Calculated properties

Fe2CoNi (space group P4/mmm), (110) surface, 8.1 Å film
functional: WC
density of states within about 0.2 eV of the Fermi level: 0.754 states/eV per atom
spin polarisation near the Fermi level: -63.54 %
largest spin moment on one atom: 2.983 μB

Pb3S2Se (space group I4/mmm)
functional: PET-OMAD-S (machine-learned potential)
remark: without LO-TO splitting
highest zone-center phonon frequency: 178 cm⁻¹

Cu$_{2}$Ni (space group Immm), neutral V$_{Cu}$ center, 27-atom cell
functional: r2SCAN meta-GGA
density of states within about 0.4 eV of the Fermi level: 0.850 states/eV per atom

AgAuK$_{4}$P$_{2}$ (space group C2/m)
functional: AM05
remark: doubtful
hole mass (harmonic mean over directions): 1.684 m_e

SrSnP, (001) film, about 9 Å thick (on the ordered crystal's own axes), with Si for the outermost Sn
functional: HSEsol
remark: doubtful: this k-mesh is coarse for a metal
work function: 4.82 eV

quartz (O$_{2}$Si) (space group P3$_{2}$21), (0001) surface, 5.5 Å film
functional: PBE+D3(BJ)
calculated band gap: 3.69 eV
measured: bulk O2Si (quartz, P3121): band gap 9.0 eV (approximate)

CrNbS$_{4}$ (space group Cm), 2D sheet, 1 layer
functional: PBE+D3(BJ)
density of states within about 0.2 eV of the Fermi level: 0.397 states/eV per atom
spin polarisation near the Fermi level: -64.43 %
largest spin moment on one atom: 0.809 μB

Al$_{3}$Ba$_{3}$Ge$_{2}$Si (space group R32), (10-10) surface, 8.7 Å film
functional: PET-OMat-S (machine-learned potential)
surface energy: 0.67 J/m²